According to r2SCAN+D3(BJ)-ATM, rhombohedral Ga2BiLaO6 (No. 146) has a directionally averaged hole effective mass (harmonic mean) of 1.729 mₑ. At the LAK level, trigonal tribarium diantimonide (No. 164) shows a directionally averaged hole effective mass (harmonic mean) of 0.321 mₑ. At the N12 level, tetragonal Sn4PbSeTe4 (No. 107) (remark: doubtful: the gap is so narrow that the bands may be inverted) shows a directionally averaged hole effective mass (harmonic mean) of 0.134 mₑ. According to DFT-LDA, tetragonal Al4N3P (No. 121) has a directionally averaged hole effective mass (harmonic mean) of 0.762 mₑ. According to PBEsol+D3, Sr2CaSbBrCl2 (P4/mmm) has a directionally averaged hole effective mass (harmonic mean) of 0.283 mₑ, an isotropic shear modulus μ (Hill approximation) of 19.52 GPa, an aggregate Young's modulus Y (VRH) of 48.82 GPa, a single-crystal elastic constant C11 of 78.39 GPa, a single-crystal elastic constant C12 of 5.37 GPa and a single-crystal elastic constant C13 of 7.59 GPa. At the r2SCAN meta-GGA level, Sr3CaCl4Br4 (Cm) (remark: doubtful) shows a directionally averaged hole effective mass (harmonic mean) of 1.891 mₑ. According to DFT (PBEsol), orthorhombic Ta2AlLuO8 (No. 44) has a directionally averaged hole effective mass (harmonic mean) of 3.257 mₑ, an isotropic shear modulus μ (Hill approximation) of 95.03 GPa, an aggregate Young's modulus Y (VRH) of 247.7 GPa, a polycrystalline Poisson's ratio ν (Hill average) of 0.303 and a polycrystalline longitudinal elastic wave velocity vl of 6.367 km s⁻¹. At the HSE12s level, orthorhombic AuCuAg2Cs4Te4 (No. 44) shows a directionally averaged hole effective mass (harmonic mean) of 0.198 mₑ and an E_mix (ref. Cs2AgAuTe2 and Cs2AgCuTe2, both P-6m2) of -2.730 meV atom⁻¹. According to mBJ, cubic ZnMgK2F6 (No. 225) (remark: doubtful) has a directionally averaged hole effective mass (harmonic mean) of 7.045 mₑ. At the DFT-LDA level, orthorhombic Sn3MgO4 (No. 38) shows a directionally averaged hole effective mass (harmonic mean) of 0.824 mₑ. According to PBEsol+D3, monoclinic Al8P3As4Sb (No. 6) has a directionally averaged hole effective mass (harmonic mean) of 0.297 mₑ. According to r2SCAN meta-GGA, LaCuO3 (Ama2) has a directionally averaged hole effective mass (harmonic mean) of 6.121 mₑ. According to r2SCAN meta-GGA, trigonal TiSiC2 (No. 156) has a directionally averaged hole effective mass (harmonic mean) of 0.352 mₑ. According to MS1, monoclinic Ca6Se3Te2S (No. 12) has a directionally averaged hole effective mass (harmonic mean) of 0.463 mₑ and an E_mix (ref. Ca2SeTe and Ca2SeS, both R-3m) of 19.09 meV atom⁻¹. According to r2SCAN meta-GGA, monoclinic Cd2Li2K2Se3S (No. 5) has a directionally averaged hole effective mass (harmonic mean) of 0.665 mₑ. At the DFT (PBEsol) level, tetragonal HgZnCuBS4 (No. 82) shows a directionally averaged hole effective mass (harmonic mean) of 0.637 mₑ, an isotropic shear modulus μ (Hill approximation) of 37.83 GPa, an aggregate Young's modulus Y (VRH) of 99.75 GPa, a single-crystal elastic constant C11 of 130.1 GPa, a single-crystal elastic constant C12 of 78.59 GPa and a single-crystal elastic constant C13 of 74.40 GPa. According to r2SCAN meta-GGA, orthorhombic CdCu2GeS2Se2 (No. 42) has a directionally averaged hole effective mass (harmonic mean) of 0.473 mₑ. At the r2SCAN meta-GGA level, cubic ordered Ba0.5Sr0.5Si2 (No. 216) shows a directionally averaged hole effective mass (harmonic mean) of 0.294 mₑ. According to r2SCAN+SOC, rhombohedral ZnCs4Sb2 (No. 166) has a directionally averaged hole effective mass (harmonic mean) of 1.543 mₑ. According to AK13, monoclinic GaAlK2S4 (No. 5) has a directionally averaged hole effective mass (harmonic mean) of 2.843 mₑ. At the HSEsol level, Li2Tl2SSe3 (C2) shows a directionally averaged hole effective mass (harmonic mean) of 0.408 mₑ, an isotropic shear modulus μ (Hill approximation) of 14.21 GPa, an aggregate Young's modulus Y (VRH) of 37.46 GPa, a largest normal-mode wavenumber at the simulation cell's Brillouin-zone center of 378.2 cm-1, a polycrystalline Poisson's ratio ν (Hill average) of 0.319 and a polycrystalline longitudinal elastic wave velocity vl of 3.074 km s⁻¹. At the r2SCAN meta-GGA level, monoclinic Al2Sr2O5 (No. 12) (remark: doubtful) shows a directionally averaged hole effective mass (harmonic mean) of 2.171 mₑ. According to r2SCAN meta-GGA, NaLiIn2O4 (I-4) has a directionally averaged hole effective mass (harmonic mean) of 1.121 mₑ and a largest normal-mode wavenumber at the simulation cell's Brillouin-zone center of 615.4 cm-1. At the TASK level, trigonal GaCsSbH (No. 156) (remark: doubtful) shows a directionally averaged hole effective mass (harmonic mean) of 0.153 mₑ.